DFT results

thermal atomic layer deposition of RuSi from sequential pulses of RuF5 and then SiH3CH3 on the Ru/Si-terminated (110) surface of CsCl-type RuSi, doses: 10 Pa for 2 s then 100 Pa for 10 s, with 5 s purges
functional: a mean-field microkinetic model on RPBE//rev-vdW-DF2 (worse than guessing on published processes)
remark: this model missed its lab check; some by-products' volatility is assumed; saturation is unsure, as dense layers rebuild the surface; no growth of RuSi, with solid C favoured; that may be false, as this functional puts deposition too far uphill; a gap in growth may be false, as a full layer can jam in the model
net Ru growth per cycle (300 °C): 0.00 atoms/nm²
net Si growth per cycle (300 °C): 0.00 atoms/nm²

thermal atomic layer deposition of Ru on Ru(0001) using Ru(cod)(CO)3 followed by O2 and then H2, doses: 10 Pa for 2 s then 100 Pa for 10 s then 100 Pa for 10 s, with 5 s purges, cod: 1,5-cyclooctadiene
functional: a mean-field microkinetic model on r2SCAN+rVV10//rev-vdW-DF2 (worse than guessing on published processes)
remark: this model missed its lab check; the model has no sink for the precursor's carbon, so any that stays limits growth; no growth of Ru, with solid C favoured; that may be false, as this functional puts deposition too far uphill
net Ru growth per cycle (300 °C): 0.00 atoms/nm²